DFT results

According to DFT-PBEsol, NbZr3O8 (niobium zirconium oxide) [I4/mmm, #139] (at 6 GPa) has a density of electronic states g(E) within roughly 0.4 eV on either side of the Fermi level of 0.329 states/eV per atom.
At the PET-OMat-S (machine-learned potential) level, CsCl-type AgSc shows a bulk modulus B0 of 77 GPa.